Relaxed structures from a DFT study of a Ga dangling bond (backed by three N) near the interface of Al2O3 on Al0.25Ga0.75N(0001)

They can include metastable forms and reference structures, such as a clean host or a free molecule. Learned potentials proposed many of the starting structures, and made any amorphous part.

A reaction's end (Al71Ga56H7N76O79), relaxed in r2SCAN:
289
Lattice="11.4785 0 0 -0.4415 11.47 0 -0.3357 -0.4538 23.5157" pbc="T T T"
N 3.49 0.889 0.019
N 5.577 3.18 0.039
N 8.719 2.4 0.15
N 2.527 4.002 0.125
N 10.946 4.798 0.114
N 7.842 5.498 0.066
N 0.8 10.095 0.062
N 0.353 1.686 0.197
N 4.71 6.293 0.204
N 6.918 8.595 0.187
N 6.533 0.165 0.315
N 1.732 7.084 0.276
N 10.039 7.847 0.322
N 3.944 9.33 0.256
N 9.113 10.923 0.332
Al 5.173 1.462 0.729
Ga 2.178 2.181 0.726
Ga 10.471 3.009 0.749
Ga 7.346 3.723 0.688
Ga 4.321 4.466 0.768
Ga 1.217 5.257 0.805
Ga 9.567 6.004 0.809
Ga 6.537 6.765 0.782
Al 3.483 7.575 0.847
Ga 2.563 10.627 0.762
Ga 10.954 11.343 0.809
Al 8.28 0.721 0.881
Ga 0.351 8.356 0.852
Ga 8.664 9.093 0.901
Al 5.662 9.838 0.862
N 5.164 1.396 2.671
N 2.146 2.171 2.7
N 10.508 2.973 2.702
N 7.39 3.73 2.687
N 4.308 4.493 2.726
N 6.515 6.804 2.736
N 3.39 7.563 2.733
N 5.653 9.896 2.747
N 2.545 10.672 2.723
N 10.941 11.375 2.75
N 8.232 0.686 2.759
N 1.232 5.307 2.756
N 9.604 6.018 2.762
N 0.386 8.31 2.792
N 8.716 9.094 2.817
Al 6.494 0.188 3.342
Al 3.437 0.936 3.338
Ga 5.63 3.196 3.319
Ga 2.54 3.979 3.342
Ga 3.863 9.368 3.35
Ga 0.358 1.702 3.353
Ga 8.727 2.479 3.353
Ga 10.942 4.75 3.377
Ga 7.824 5.507 3.356
Ga 4.745 6.286 3.352
Al 1.675 7.048 3.373
Ga 10.06 7.811 3.384
Ga 6.943 8.584 3.409
Ga 0.801 10.12 3.396
Ga 9.155 10.895 3.393
N 6.512 0.184 5.241
N 3.398 0.901 5.255
N 0.305 1.725 5.31
N 8.775 2.481 5.311
N 5.634 3.216 5.276
N 2.535 3.979 5.295
N 10.919 4.71 5.335
N 7.801 5.552 5.307
N 4.788 6.318 5.308
N 1.657 7.04 5.269
N 10.024 7.843 5.335
N 3.832 9.393 5.302
N 0.817 10.132 5.341
N 9.163 10.843 5.346
N 6.979 8.569 5.362
Ga 8.275 0.685 5.926
Ga 5.169 1.433 5.908
Ga 2.09 2.194 5.945
Al 10.498 2.962 5.943
Ga 7.403 3.74 5.909
Ga 4.311 4.51 5.888
Ga 1.214 5.258 5.946
Ga 9.596 6.027 5.917
Al 6.522 6.811 5.91
Ga 3.421 7.584 5.91
Ga 0.34 8.331 5.931
Al 8.725 9.092 5.936
Ga 5.625 9.878 5.924
Al 2.542 10.638 5.924
Ga 11.379 -0.077 5.961
N 10.496 2.91 7.849
N 4.261 4.501 7.83
N 6.524 6.815 7.799
N 8.743 9.105 7.835
N 2.555 10.614 7.824
N -0.07 -0.045 7.92
N 8.278 0.714 7.882
N 5.155 1.449 7.86
N 2.051 2.23 7.925
N 7.423 3.711 7.855
N 1.246 5.23 7.919
N 9.608 6.011 7.858
N 3.425 7.628 7.86
N 0.341 8.321 7.878
N 5.576 9.892 7.877
Al 8.738 2.465 8.449
Ga 5.621 3.242 8.439
Ga 4.748 6.304 8.411
Ga 6.947 8.625 8.444
Ga 6.507 0.212 8.532
Ga 3.389 0.927 8.515
Al 0.32 1.694 8.544
Al 2.565 3.973 8.476
Ga 10.903 4.721 8.503
Ga 7.829 5.526 8.469
Ga 1.672 7.057 8.496
Ga 10.053 7.791 8.489
Al 3.841 9.382 8.463
Ga 0.794 10.101 8.532
Ga 9.181 10.899 8.51
N 8.765 2.501 10.305
N 4.753 6.285 10.332
N 5.593 3.276 10.377
N 2.647 3.982 10.386
N 7.796 5.543 10.422
N 10.062 7.744 10.437
N 6.916 8.707 10.386
N 3.825 9.41 10.356
N 6.469 0.228 10.503
N 3.36 0.891 10.491
N 0.296 1.681 10.499
N 10.883 4.701 10.472
N 1.682 7.036 10.464
N 0.832 10.048 10.498
N 9.212 10.87 10.459
Ga 7.402 3.708 10.915
Ga 1.234 5.21 10.887
Ga 5.118 1.522 11.033
Al 4.377 4.566 10.982
Ga 6.484 6.867 10.961
Ga 3.474 7.592 10.979
Ga 8.75 9.074 10.956
Al 5.55 9.916 10.979
Ga 2.075 2.235 11.068
Al 10.449 2.929 11.06
Ga 0.333 8.258 11.131
Al 2.531 10.598 11.109
Ga -0.073 -0.181 11.187
Ga 8.333 0.675 11.18
Ga 9.537 5.995 11.161
H 9.199 1.449 12.425
O 4.767 4.752 12.738
O 1.283 5.054 12.728
O 6.551 7.357 12.731
O 5.143 9.869 12.72
O 7.351 3.322 12.758
O 3.811 7.418 12.793
O 9.079 8.87 12.804
O 4.755 2.004 12.876
O 10.537 3.167 12.868
O 2.506 10.774 12.906
N 7.493 11.031 12.881
O 1.9 2.448 12.997
O 8.995 6.092 12.996
O 0.245 7.884 13.039
H 8.167 10.265 12.989
O -0.302 10.708 12.999
H 6.567 10.651 13.074
H 8.191 0.229 13.599
Al 8.886 2.804 13.644
Al 5.717 3.385 13.616
Al 8.115 7.593 13.567
Al 0.6 3.644 13.679
Al 5.225 8.263 13.708
Al 3.967 5.965 13.826
Al 0.883 6.412 13.79
Al 4.049 10.769 13.904
Al 3.336 2.177 13.994
Al 10.566 9.136 13.964
Al 1.095 11.126 14.159
O -0.314 5.37 14.597
O 8.711 1.332 14.735
O 2.406 6.177 14.716
O 5.596 0.36 14.85
O 4.108 3.597 14.828
Al 9.366 5.68 14.763
O 6.943 8.571 14.756
O 5.083 6.759 14.92
O 4.181 9.299 14.894
O 3.17 0.641 14.961
O 9.016 3.935 14.986
O 9.627 7.596 14.98
O 0.462 0.795 15.078
O 6.617 2.923 15.131
O 0.733 9.631 15.125
O 9.447 10.189 15.103
Al 10.193 0.43 15.321
O 0.899 3.364 15.418
Al 7.039 1.139 15.508
O 7.533 5.865 15.469
Al 7.982 9.54 15.867
Al 6.499 7.222 16.003
Al 7.521 4.148 16.14
Al -0.099 4.743 16.337
Al 4.542 0.745 16.381
Al 2.345 6.349 16.475
O 7.285 11.018 16.454
Al 0.58 1.937 16.568
Al 4.37 3.881 16.575
Al 4.017 9.025 16.591
O 10.359 1.244 16.841
O 9.744 5.674 16.787
O 2.5 8.099 16.776
Al 0.983 9.121 16.785
O 0.729 6.137 16.94
Al 9.653 7.461 16.9
O 7.984 8.146 16.973
O 6.153 1.341 17.098
O 3.826 2.274 17.104
O 5.946 4.463 17.218
O 5.308 7.94 17.226
O 3.277 5.112 17.313
O 10.795 8.789 17.295
O 3.961 10.661 17.322
O -0.201 3.405 17.55
O 8.498 3.694 17.638
Al 7.178 0.289 17.977
O 1.544 1.328 17.996
Al 9.626 2.387 17.961
O 1.567 9.817 18.368
Al 9.08 5.241 18.544
O 8.496 1.127 18.679
Al 3.266 2.235 18.791
O 9.726 7.1 18.84
Al 5.896 4.551 19.041
Al 5.071 7.581 18.952
Al 10.28 9.216 18.973
Al 1.531 -0.077 19.113
O 5.908 10.703 19.118
O 2.107 3.589 19.211
O 8.682 10.023 19.197
Al 4.092 10.575 19.239
O -0.625 10.927 19.192
Al 0.284 3.372 19.343
Al 2.937 5.213 19.257
O 4.656 5.921 19.318
O 3.747 8.734 19.266
O 1.701 6.559 19.374
O 3.41 0.534 19.478
O 10.574 2.066 19.494
O 4.785 3.198 19.513
O 10.643 4.838 19.486
Al 1.948 8.365 19.524
Al 9.859 0.4 19.575
O 7.536 5.113 19.567
Al -0.177 6.567 19.677
Al 7.118 9.593 19.73
O 6.503 8.003 19.808
O 0.117 8.421 19.939
O 1.586 -0.338 21.025
O 6.706 1.987 21.213
O 0.547 3.536 21.223
O 3.047 5.033 21.18
O 3.983 10.531 21.201
O 9.294 0.524 21.296
O 2.043 8.593 21.344
O 3.407 2.208 21.435
Al 5.222 2.853 21.412
O 5.793 4.674 21.421
O 10.814 6.286 21.447
O 8.93 3.762 21.47
Al 7.589 5.043 21.509
O 7.241 9.668 21.498
Al 3.184 0.383 21.558
O 8.018 6.839 21.602
O 4.819 7.559 21.597
O 10.022 9.197 21.613
Al 0.472 9.522 21.63
Al 10.587 4.465 21.716
Al 8.325 2.034 21.769
Al 2.237 3.554 21.762
Al 6.623 7.987 21.761
Al 4.469 5.811 21.852
Al 3.665 8.921 21.909
Al 9.628 7.457 22.011
Al 8.748 10.393 22.032
H 0.013 1.209 22.691
H 6.224 -0.305 22.805
H 1.361 6.651 22.771

A reaction's end (Al71Ga56H7N76O79), relaxed in r2SCAN:
289
Lattice="11.4785 0 0 -0.4415 11.47 0 -0.3357 -0.4538 23.5157" pbc="T T T"
N 3.493 0.888 0.021
N 5.577 3.178 0.041
N 8.72 2.398 0.146
N 2.529 4.002 0.123
N 10.944 4.795 0.116
N 7.841 5.495 0.067
N 0.8 10.091 0.064
N 0.353 1.685 0.194
N 4.708 6.289 0.209
N 6.918 8.592 0.186
N 6.534 0.164 0.315
N 1.73 7.082 0.277
N 10.037 7.844 0.325
N 3.945 9.324 0.261
N 9.113 10.922 0.329
Al 5.174 1.461 0.728
Ga 2.179 2.181 0.719
Ga 10.47 3.007 0.746
Ga 7.347 3.72 0.683
Ga 4.32 4.463 0.767
Ga 1.216 5.255 0.802
Ga 9.565 6.001 0.808
Ga 6.537 6.762 0.781
Al 3.481 7.571 0.847
Ga 2.563 10.624 0.757
Ga 10.954 11.342 0.804
Al 8.281 0.72 0.876
Ga 0.35 8.354 0.851
Ga 8.664 9.093 0.897
Al 5.663 9.837 0.859
N 5.162 1.4 2.672
N 2.142 2.176 2.696
N 10.505 2.976 2.702
N 7.389 3.733 2.685
N 4.304 4.497 2.726
N 6.513 6.806 2.736
N 3.386 7.564 2.732
N 5.652 9.9 2.746
N 2.541 10.675 2.719
N 10.939 11.379 2.748
N 8.231 0.69 2.756
N 1.228 5.311 2.755
N 9.602 6.022 2.763
N 0.384 8.314 2.792
N 8.716 9.099 2.814
Al 6.493 0.192 3.337
Al 3.432 0.94 3.329
Ga 0.354 1.706 3.349
Ga 8.724 2.483 3.349
Ga 5.628 3.202 3.314
Ga 2.536 3.983 3.338
Ga 4.741 6.29 3.348
Ga 3.858 9.37 3.34
Ga 10.939 4.754 3.374
Ga 7.822 5.51 3.353
Al 1.671 7.051 3.371
Ga 10.058 7.815 3.379
Ga 6.943 8.587 3.4
Ga 0.797 10.123 3.393
Ga 9.153 10.9 3.388
N 6.508 0.194 5.239
N 3.389 0.91 5.245
N 0.297 1.734 5.309
N 8.77 2.491 5.311
N 5.63 3.231 5.271
N 2.529 3.989 5.292
N 10.914 4.719 5.335
N 7.798 5.561 5.307
N 4.782 6.329 5.306
N 1.651 7.048 5.269
N 10.021 7.854 5.331
N 3.825 9.399 5.291
N 0.811 10.14 5.341
N 9.158 10.854 5.345
N 6.979 8.576 5.351
Ga 8.273 0.697 5.923
Ga 5.158 1.448 5.888
Ga 2.082 2.205 5.937
Al 10.492 2.973 5.941
Ga 7.399 3.751 5.905
Ga 4.304 4.522 5.883
Ga 1.208 5.268 5.944
Ga 9.594 6.041 5.914
Al 6.516 6.822 5.902
Ga 3.415 7.594 5.909
Ga 0.334 8.339 5.93
Al 8.722 9.102 5.928
Ga 5.618 9.878 5.899
Al 2.539 10.646 5.914
Ga 11.375 -0.067 5.958
N 5.135 1.473 7.837
N 4.25 4.518 7.824
N 6.516 6.834 7.789
N 8.74 9.125 7.83
N 5.567 9.889 7.844
N 2.556 10.626 7.813
N -0.076 -0.033 7.923
N 8.269 0.733 7.892
N 2.036 2.245 7.916
N 10.484 2.926 7.853
N 7.418 3.73 7.856
N 1.236 5.245 7.919
N 9.606 6.037 7.856
N 3.416 7.642 7.863
N 0.335 8.331 7.878
Al 8.73 2.493 8.446
Ga 5.611 3.263 8.428
Ga 4.743 6.32 8.408
Ga 6.946 8.642 8.436
Ga 6.466 0.208 8.462
Ga 3.372 0.942 8.498
Al 0.311 1.71 8.545
Al 2.553 3.987 8.47
Ga 10.893 4.743 8.5
Ga 7.825 5.553 8.454
Ga 1.665 7.069 8.503
Ga 10.046 7.817 8.504
Al 3.842 9.396 8.461
Ga 0.799 10.109 8.519
Ga 9.18 10.907 8.504
N 8.748 2.534 10.33
N 4.752 6.305 10.33
N 6.415 0.227 10.415
N 5.578 3.305 10.364
N 2.628 3.995 10.378
N 7.798 5.586 10.395
N 6.922 8.734 10.371
N 3.845 9.435 10.358
N 3.338 0.911 10.47
N 0.275 1.701 10.5
N 10.859 4.727 10.47
N 1.68 7.048 10.479
N 10.049 7.8 10.452
N 0.849 10.057 10.476
N 9.187 10.93 10.484
Ga 8.231 0.755 10.916
Ga 7.371 3.785 10.933
Ga 1.217 5.218 10.89
Ga 5.084 1.55 10.992
Al 4.347 4.59 10.977
Ga 6.488 6.898 10.953
Ga 3.48 7.623 10.968
Ga 8.728 9.13 11.009
Al 5.573 9.935 10.986
Ga 2.057 2.251 11.071
Al 10.431 2.969 11.063
Al 2.546 10.615 11.106
Ga -0.043 -0.182 11.178
Ga 9.527 6.041 11.16
Ga 0.332 8.277 11.153
O 4.648 4.783 12.744
O 1.161 4.977 12.715
O 6.589 7.379 12.719
O 5.344 9.962 12.738
N 7.923 1.027 12.78
O 4.753 2.016 12.845
O 7.26 3.599 12.764
O 3.865 7.532 12.772
O 9.051 9.002 12.838
H 6.911 0.991 12.878
O 10.365 3.009 12.871
O 2.607 10.784 12.897
O 1.861 2.414 12.995
O 9.01 6.159 12.983
O 0.222 7.838 13.039
O -0.135 10.586 12.959
H 10.277 0.297 13.185
H 10.228 1.04 13.164
H 8.24 0.189 13.255
Al 5.657 3.442 13.622
Al 8.149 7.668 13.556
Al 0.467 3.567 13.677
Al 5.321 8.329 13.698
Al 8.582 2.727 13.774
Al 3.968 6.083 13.786
Al 0.832 6.352 13.781
Al 4.16 10.78 13.867
Al 3.321 2.152 13.978
Al 10.589 9.139 13.974
Al 1.167 11.095 14.188
O -0.363 5.318 14.587
Al 9.327 5.678 14.743
O 2.4 6.181 14.651
O 4.156 3.514 14.843
O 6.973 8.572 14.764
O 5.6 0.394 14.866
O 5.098 6.793 14.905
O 4.242 9.325 14.873
O 3.162 0.643 14.973
O 6.713 2.878 15.039
O 8.999 3.949 14.987
O 9.631 7.597 14.98
O 0.5 0.751 15.108
O 8.773 1.377 15.066
O 0.767 9.6 15.137
O 9.471 10.194 15.138
Al 10.232 0.423 15.421
O 0.859 3.325 15.406
O 7.523 5.85 15.501
Al 7.068 1.09 15.562
Al 8.003 9.533 15.888
Al 6.515 7.225 16.004
Al 7.533 4.123 16.146
Al -0.12 4.723 16.33
Al 4.538 0.744 16.383
Al 2.356 6.345 16.424
O 7.22 10.945 16.505
Al 0.629 1.908 16.599
Al 4.351 3.854 16.582
Al 4.044 9.028 16.564
O 9.747 5.666 16.809
O 2.534 8.088 16.753
Al 1.004 9.091 16.794
O 0.734 6.138 16.862
Al 9.668 7.449 16.905
O 10.488 1.136 16.985
O 8.001 8.13 16.981
O 6.151 1.349 17.115
O 3.81 2.258 17.123
O 5.945 4.398 17.2
O 5.323 7.941 17.222
O 3.27 5.104 17.281
O 10.814 8.772 17.308
O 3.968 10.653 17.323
O -0.188 3.392 17.556
O 8.516 3.669 17.642
Al 7.159 0.283 18.005
Al 9.647 2.355 17.955
O 1.578 1.328 18.055
O 1.582 9.797 18.378
Al 9.086 5.221 18.544
O 8.5 1.11 18.672
Al 3.257 2.214 18.811
O 9.736 7.101 18.858
Al 5.077 7.568 18.942
Al 5.898 4.526 19.023
Al 10.285 9.195 18.985
Al 1.541 -0.102 19.138
O 5.905 10.694 19.148
O 2.111 3.592 19.217
Al 2.936 5.211 19.244
O 8.69 10.01 19.197
Al 4.097 10.553 19.245
O -0.61 10.9 19.233
O 4.66 5.902 19.286
O 3.753 8.714 19.28
Al 0.285 3.362 19.351
O 1.692 6.548 19.352
O 3.431 0.513 19.503
O 10.567 2.068 19.52
O 4.789 3.184 19.518
O 10.647 4.833 19.494
Al 1.955 8.348 19.535
Al 9.871 0.389 19.566
O 7.532 5.099 19.557
Al -0.179 6.561 19.693
Al 7.126 9.577 19.726
O 6.505 7.988 19.807
O 0.127 8.411 19.958
O 1.603 -0.356 21.04
O 6.708 1.983 21.214
O 0.551 3.532 21.23
O 3.048 5.038 21.175
O 3.993 10.512 21.218
O 9.292 0.515 21.291
O 3.407 2.205 21.434
Al 5.223 2.849 21.405
O 5.792 4.669 21.425
O 2.049 8.569 21.355
O 8.929 3.759 21.471
Al 7.586 5.035 21.503
O 10.816 6.278 21.459
O 7.247 9.652 21.496
Al 3.2 0.372 21.558
O 8.019 6.827 21.601
O 4.825 7.544 21.6
O 10.023 9.185 21.619
Al 0.475 9.507 21.631
Al 10.587 4.458 21.715
Al 8.33 2.027 21.76
Al 2.242 3.556 21.756
Al 6.625 7.977 21.757
Al 4.47 5.802 21.86
Al 3.671 8.905 21.913
Al 9.627 7.449 22.013
Al 8.75 10.386 22.027
H 0.011 1.208 22.688
H 6.222 -0.308 22.804
H 1.36 6.651 22.772

A reaction's end (Al71Ga56H7N76O79), relaxed in HSE06:
289
Lattice="11.4785 0 0 -0.4415 11.47 0 -0.3357 -0.4538 23.5157" pbc="T T T"
N 3.488 0.889 0.02
N 5.574 3.182 0.046
N 2.526 4.001 0.124
N 10.947 4.798 0.119
N 7.84 5.498 0.072
N 0.799 10.096 0.068
N 0.353 1.686 0.206
N 8.719 2.4 0.158
N 4.708 6.293 0.208
N 6.917 8.596 0.191
N 6.531 0.166 0.322
N 1.731 7.085 0.284
N 10.038 7.848 0.326
N 3.942 9.331 0.257
N 9.113 10.924 0.333
Al 5.17 1.462 0.732
Ga 2.179 2.182 0.729
Ga 7.344 3.722 0.691
Ga 10.471 3.009 0.755
Ga 4.317 4.467 0.77
Ga 1.218 5.257 0.807
Ga 9.567 6.004 0.81
Ga 6.535 6.766 0.784
Ga 2.563 10.628 0.764
Ga 10.953 11.344 0.813
Al 8.278 0.72 0.885
Al 3.482 7.576 0.851
Ga 0.351 8.356 0.856
Ga 8.662 9.095 0.902
Al 5.66 9.838 0.865
N 5.162 1.397 2.675
N 2.145 2.173 2.703
N 10.507 2.974 2.707
N 7.388 3.73 2.69
N 4.306 4.494 2.728
N 6.513 6.804 2.738
N 3.39 7.565 2.737
N 2.543 10.673 2.724
N 8.232 0.685 2.763
N 1.231 5.306 2.759
N 9.603 6.018 2.764
N 0.384 8.312 2.796
N 8.715 9.093 2.818
N 5.651 9.895 2.75
N 10.94 11.375 2.754
Al 6.493 0.187 3.34
Al 3.434 0.935 3.339
Ga 5.628 3.197 3.32
Ga 2.541 3.979 3.345
Ga 0.357 1.702 3.355
Ga 8.726 2.48 3.354
Ga 10.941 4.751 3.379
Ga 7.822 5.508 3.356
Ga 4.744 6.287 3.353
Al 1.673 7.048 3.374
Ga 10.059 7.81 3.385
Ga 6.943 8.584 3.41
Ga 3.86 9.371 3.351
Ga 0.8 10.12 3.399
Ga 9.154 10.893 3.395
N 6.511 0.184 5.241
N 3.396 0.902 5.257
N 0.304 1.725 5.311
N 8.773 2.481 5.311
N 5.632 3.217 5.277
N 2.534 3.979 5.297
N 10.918 4.711 5.336
N 7.8 5.551 5.308
N 4.786 6.318 5.309
N 1.656 7.039 5.272
N 10.024 7.842 5.336
N 3.831 9.393 5.302
N 0.815 10.133 5.343
N 9.163 10.843 5.346
N 6.977 8.569 5.361
Ga 8.275 0.685 5.924
Ga 5.167 1.433 5.905
Ga 2.087 2.196 5.946
Al 10.496 2.962 5.942
Ga 7.402 3.74 5.909
Ga 4.31 4.51 5.889
Ga 1.213 5.257 5.946
Ga 9.594 6.027 5.918
Al 6.52 6.811 5.91
Ga 3.42 7.586 5.91
Ga 0.339 8.332 5.931
Al 8.724 9.091 5.935
Ga 5.623 9.879 5.921
Al 2.541 10.638 5.924
Ga 11.378 -0.075 5.962
N 10.494 2.91 7.847
N 4.26 4.502 7.83
N 6.522 6.814 7.799
N 8.742 9.105 7.835
N 2.554 10.615 7.824
N -0.07 -0.044 7.919
N 8.276 0.714 7.879
N 5.153 1.45 7.857
N 2.049 2.231 7.924
N 7.419 3.713 7.854
N 1.243 5.231 7.919
N 9.607 6.011 7.859
N 3.424 7.627 7.861
N 0.34 8.322 7.878
N 5.575 9.893 7.873
Al 8.736 2.465 8.443
Ga 5.617 3.242 8.438
Ga 4.747 6.304 8.412
Ga 6.945 8.626 8.438
Ga 6.503 0.212 8.526
Ga 3.388 0.927 8.512
Al 0.318 1.696 8.544
Al 2.562 3.974 8.476
Ga 10.9 4.719 8.503
Ga 7.828 5.526 8.468
Ga 1.671 7.057 8.495
Ga 10.052 7.791 8.487
Al 3.841 9.383 8.459
Ga 0.795 10.101 8.531
Ga 9.182 10.901 8.504
N 8.759 2.502 10.299
N 4.754 6.284 10.333
N 5.59 3.277 10.375
N 2.643 3.983 10.386
N 7.794 5.544 10.42
N 10.062 7.745 10.434
N 6.917 8.708 10.38
N 3.825 9.411 10.353
N 6.467 0.23 10.495
N 3.358 0.894 10.487
N 0.295 1.68 10.499
N 10.879 4.701 10.47
N 1.682 7.035 10.464
N 0.833 10.047 10.497
N 9.215 10.87 10.452
Ga 7.398 3.709 10.914
Ga 1.229 5.209 10.886
Ga 5.116 1.522 11.026
Al 4.374 4.566 10.983
Ga 6.485 6.871 10.96
Ga 3.475 7.593 10.972
Ga 8.75 9.076 10.951
Al 5.551 9.919 10.973
Ga 2.074 2.236 11.066
Al 10.443 2.926 11.059
Ga 0.333 8.257 11.13
Al 2.531 10.601 11.105
Ga -0.071 -0.18 11.183
Ga 8.333 0.675 11.162
Ga 9.534 5.996 11.158
H 9.207 1.459 12.411
O 4.754 4.748 12.746
O 1.268 5.052 12.726
O 6.56 7.37 12.726
O 5.148 9.881 12.716
O 7.345 3.323 12.754
O 3.825 7.432 12.784
O 9.083 8.879 12.8
O 4.757 1.998 12.868
O 10.533 3.167 12.867
O 2.509 10.777 12.903
N 7.498 11.041 12.866
O 1.906 2.451 12.997
O 8.996 6.101 12.996
O 0.247 7.882 13.039
H 8.162 10.27 12.976
O -0.294 10.708 12.997
H 6.568 10.674 13.058
H 8.205 0.24 13.579
Al 8.878 2.811 13.644
Al 5.712 3.376 13.621
Al 8.124 7.602 13.566
Al 0.596 3.64 13.676
Al 5.237 8.276 13.703
Al 3.977 5.989 13.814
Al 0.88 6.408 13.79
Al 4.049 10.774 13.903
Al 3.342 2.162 13.988
Al 10.571 9.141 13.96
Al 1.096 11.119 14.161
O -0.319 5.376 14.597
O 8.718 1.331 14.723
O 2.415 6.175 14.702
O 5.597 0.365 14.848
O 4.125 3.56 14.837
Al 9.362 5.687 14.764
O 6.952 8.575 14.752
O 5.091 6.774 14.912
O 4.193 9.306 14.891
O 3.178 0.629 14.957
O 9.012 3.944 14.982
O 9.618 7.601 14.98
O 0.47 0.788 15.086
O 6.633 2.92 15.127
O 0.731 9.625 15.125
O 9.457 10.193 15.099
Al 10.198 0.434 15.316
O 0.879 3.361 15.414
Al 7.046 1.135 15.502
O 7.532 5.867 15.485
Al 7.997 9.538 15.858
Al 6.504 7.232 15.998
Al 7.525 4.148 16.142
Al -0.102 4.744 16.333
Al 4.551 0.739 16.38
O 7.297 11.017 16.443
Al 2.354 6.34 16.464
Al 0.578 1.939 16.571
Al 4.375 3.863 16.581
Al 4.02 9.022 16.585
O 10.36 1.256 16.832
O 9.748 5.674 16.786
O 2.504 8.094 16.765
Al 0.982 9.105 16.781
O 0.738 6.134 16.922
Al 9.648 7.457 16.903
O 7.986 8.154 16.971
O 6.163 1.33 17.09
O 3.832 2.259 17.117
O 5.948 4.445 17.224
O 5.309 7.938 17.225
O 3.281 5.102 17.308
O 10.795 8.781 17.298
O 3.965 10.655 17.321
O -0.196 3.408 17.554
O 8.505 3.696 17.638
Al 7.187 0.278 17.966
O 1.54 1.331 18.005
Al 9.63 2.388 17.96
O 1.56 9.807 18.364
Al 9.084 5.236 18.547
O 8.503 1.118 18.669
Al 3.265 2.232 18.799
O 9.725 7.087 18.837
Al 5.894 4.549 19.043
Al 5.069 7.583 18.952
Al 10.288 9.223 18.972
Al 1.533 -0.082 19.111
O 5.913 10.699 19.112
O 2.109 3.587 19.221
O 8.689 10.019 19.212
Al 4.094 10.57 19.235
O -0.625 10.931 19.193
Al 0.284 3.371 19.345
Al 2.939 5.211 19.257
O 4.655 5.922 19.313
O 3.742 8.733 19.266
O 1.696 6.557 19.372
O 3.407 0.527 19.477
O 10.57 2.068 19.493
O 4.784 3.201 19.521
O 10.643 4.835 19.491
Al 1.943 8.362 19.526
Al 9.859 0.402 19.578
O 7.536 5.105 19.572
Al -0.183 6.565 19.679
Al 7.12 9.594 19.736
O 6.494 8.01 19.815
O 0.112 8.418 19.943
O 1.587 -0.344 21.024
O 6.707 2.002 21.224
O 0.547 3.538 21.224
O 3.05 5.033 21.18
O 3.98 10.527 21.198
O 9.288 0.526 21.298
O 2.04 8.591 21.344
O 3.407 2.204 21.434
Al 5.22 2.859 21.418
O 5.791 4.679 21.427
O 10.804 6.284 21.448
O 8.93 3.763 21.481
Al 7.587 5.041 21.515
O 7.243 9.665 21.503
Al 3.183 0.378 21.557
O 8.013 6.839 21.607
O 4.817 7.559 21.603
O 10.025 9.197 21.623
Al 0.473 9.522 21.635
Al 10.586 4.465 21.719
Al 8.322 2.037 21.779
Al 2.239 3.554 21.757
Al 6.619 7.988 21.765
Al 4.468 5.811 21.857
Al 3.662 8.92 21.908
Al 9.624 7.457 22.015
Al 8.749 10.393 22.032
H 0.011 1.21 22.703
H 6.223 -0.307 22.814
H 1.365 6.655 22.781
